First-principles data

| Crystal | Space group | Case | Functional | Result | experimental value |
|---|---|---|---|---|---|
| CuFe(CO$_3$)$_2$ | P-1 | - | r²SCAN+U+rVV10 | mass per unit volume 4.22 g cm⁻³; signed distance to the hull of all other phases (positive above) 3 meV atom⁻¹ | - |
| CaIn$_2$O$_2$ | Cm | - | DFT-r2SCAN | mass per unit volume 5.66 g cm⁻³; signed distance to the hull of all other phases (positive above) 118 meV atom⁻¹; energy of cohesion 4.31 eV atom⁻¹; electronic DOS g(E$_F$) 0.08 per eV per atom | - |
| W$_9$Si$_{34}$ | C2/m | spin polarisation off | DFT-r2SCAN | mass per unit volume 6.37 g cm⁻³; energy of cohesion 5.29 eV atom⁻¹; electronic DOS g(E$_F$) 0.246 per eV per atom | - |
| Hg$_{15}$Ni$_{13}$O$_{28}$ | P-3 | - | DFT-r2SCAN | mass per unit volume 9.60 g cm⁻³; signed distance to the hull of all other phases (positive above) 27 meV atom⁻¹; energy of cohesion 3.36 eV atom⁻¹ | - |
| K3AlF6 | Fm-3m | - | DFT-r2SCAN | mass per unit volume 2.75 g cm⁻³; signed distance to the hull of all other phases (positive above) 18 meV atom⁻¹; energy of cohesion 4.56 eV atom⁻¹ | - |
| Mn$_2$Zn$_3$Sb$_4$ | Cm | - | r²SCAN+rVV10 | mass per unit volume 6.46 g cm⁻³; signed distance to the hull of all other phases (positive above) 52 meV atom⁻¹; energy of cohesion 2.65 eV atom⁻¹; electronic DOS g(E$_F$) 0.27 per eV per atom | - |
| LaRh | P6$_3$/mmc | - | DFT-r2SCAN | mass per unit volume 7.81 g cm⁻³; energy of cohesion 5.36 eV atom⁻¹; electronic DOS g(E$_F$) 0.424 per eV per atom | - |
| PdSi3 | I-4m2 | - | DFT-r2SCAN | mass per unit volume 4.29 g cm⁻³; signed distance to the hull of all other phases (positive above) 40 meV atom⁻¹; energy of cohesion 4.74 eV atom⁻¹; electronic DOS g(E$_F$) 0.12 per eV per atom | - |
| FeCoAl$_3$ | P4/mmm | - | DFT-r2SCAN | mass per unit volume 4.70 g cm⁻³; signed distance to the hull of all other phases (positive above) 109 meV atom⁻¹; energy of cohesion 4.29 eV atom⁻¹; electronic DOS g(E$_F$) 0.35 per eV per atom | - |
| MoMnC | P2$_1$/c | - | DFT-PBEsol | mass per unit volume 8.30 g cm⁻³; signed distance to the hull of all other phases (positive above) 92 meV atom⁻¹; electronic DOS g(E$_F$) 0.68 per eV per atom | - |
| WNiRu | P-6m2 | - | DFT-r2SCAN | mass per unit volume 14.39 g cm⁻³ | - |
| Ta$_2$Re$_2$OsIn | P-3m1 | - | DFT-r2SCAN | mass per unit volume 17.62 g cm⁻³; energy of cohesion 7.06 eV atom⁻¹; electronic DOS g(E$_F$) 0.683 per eV per atom | - |
| Fe$_4$SnSe$_3$S$_2$ | C2/c | - | r²SCAN+rVV10 | mass per unit volume 4.75 g cm⁻³; signed distance to the hull of all other phases (positive above) 95 meV atom⁻¹; energy of cohesion 4.11 eV atom⁻¹ | - |
| SrCo$_2$GeO$_6$ | Cmcm | spin polarisation off | r²SCAN+U | mass per unit volume 5.11 g cm⁻³ | - |
| La$_3$AgO$_5$ | R3m | - | DFT-r2SCAN | mass per unit volume 6.18 g cm⁻³; signed distance to the hull of all other phases (positive above) 49 meV atom⁻¹; energy of cohesion 6.27 eV atom⁻¹ | - |
| WCu$_3$ | P-3m1 | - | DFT-r2SCAN | mass per unit volume 11.99 g cm⁻³; signed distance to the hull of all other phases (positive above) 290 meV atom⁻¹; energy of cohesion 4.62 eV atom⁻¹; electronic DOS g(E$_F$) 0.56 per eV per atom | - |
| GeWO$_5$ | Pmc2$_1$ | - | DFT-r2SCAN | mass per unit volume 5.93 g cm⁻³; energy of cohesion 5.77 eV atom⁻¹ | - |
| MgMn$_2$Zn | F-43m | - | DFT-r2SCAN | mass per unit volume 5.39 g cm⁻³; signed distance to the hull of all other phases (positive above) 40 meV atom⁻¹; energy of cohesion 2.45 eV atom⁻¹; electronic DOS g(E$_F$) 0.47 per eV per atom | - |
| CaMn$_2$GeN$_4$ | I-42m | - | DFT-r2SCAN | mass per unit volume 5.01 g cm⁻³; signed distance to the hull of all other phases (positive above) 72 meV atom⁻¹; energy of cohesion 4.57 eV atom⁻¹ | - |
| CoRh$_3$O$_6$ | R-3m | - | r²SCAN+U | mass per unit volume 6.91 g cm⁻³; signed distance to the hull of all other phases (positive above) 223 meV atom⁻¹; electronic DOS g(E$_F$) 0.22 per eV per atom | - |
| CrNbO$_5$ | P2$_1$ | - | r²SCAN+U+rVV10 | mass per unit volume 4.61 g cm⁻³; signed distance to the hull of all other phases (positive above) 123 meV atom⁻¹ | - |
| Mn$_2$Co$_4$Ga | R-3m | - | DFT-r2SCAN | mass per unit volume 8.55 g cm⁻³; signed distance to the hull of all other phases (positive above) 10 meV atom⁻¹; energy of cohesion 4.21 eV atom⁻¹; electronic DOS g(E$_F$) 0.46 per eV per atom | - |
| BiCu$_4$O$_3$ | P-1 | - | r²SCAN+rVV10 | mass per unit volume 8.08 g cm⁻³; signed distance to the hull of all other phases (positive above) 114 meV atom⁻¹; energy of cohesion 4.07 eV atom⁻¹; electronic DOS g(E$_F$) 0.08 per eV per atom | - |
| SbO(AsO4) | P212121 | - | DFT-r2SCAN | mass per unit volume 4.61 g cm⁻³; signed distance to the hull of all other phases (positive above) -77 meV atom⁻¹; energy of cohesion 4.19 eV atom⁻¹ | - |
| CoSi2P4 | C2 | - | DFT-r2SCAN | mass per unit volume 3.35 g cm⁻³; signed distance to the hull of all other phases (positive above) 201 meV atom⁻¹; energy of cohesion 4.10 eV atom⁻¹; electronic DOS g(E$_F$) 0.02 per eV per atom | - |
| PtIrBr$_7$ | C2/c | - | r²SCAN+rVV10 | mass per unit volume 6.42 g cm⁻³; signed distance to the hull of all other phases (positive above) 10 meV atom⁻¹; energy of cohesion 3.01 eV atom⁻¹ | - |
| BiSb | R3m | spin polarisation off | r²SCAN+rVV10 | mass per unit volume 8.28 g cm⁻³; energy of cohesion 2.69 eV atom⁻¹; electronic DOS g(E$_F$) 0.021 per eV per atom | BiSb (R-3m): density = 8.392 g/cm³ (284.15 K, specific gravity of Bi-Sb alloy) |
| NaMnO$_2$ | Pmmn | - | r²SCAN+U | mass per unit volume 4.23 g cm⁻³; signed distance to the hull of all other phases (positive above) -65 meV atom⁻¹ | density = 4.2 g/cm³ (β) |
| In$_2$TeS$_4$ | I4/m | - | r²SCAN+rVV10 | mass per unit volume 4.51 g cm⁻³; signed distance to the hull of all other phases (positive above) 48 meV atom⁻¹; energy of cohesion 3.38 eV atom⁻¹ | - |
| Fe$_7$Ti$_4$O$_{18}$ | P3 | - | r²SCAN+U | mass per unit volume 4.45 g cm⁻³; signed distance to the hull of all other phases (positive above) 107 meV atom⁻¹ | - |
| SnSbTe | P-3m1 | - | DFT-r2SCAN | mass per unit volume 6.03 g cm⁻³; signed distance to the hull of all other phases (positive above) 3 meV atom⁻¹; energy of cohesion 2.87 eV atom⁻¹; electronic DOS g(E$_F$) 0.02 per eV per atom | - |
| Mo$_{11}$Si$_5$ | Fmm2 | spin polarisation off | DFT-r2SCAN | mass per unit volume 8.54 g cm⁻³; energy of cohesion 5.60 eV atom⁻¹; electronic DOS g(E$_F$) 0.693 per eV per atom | - |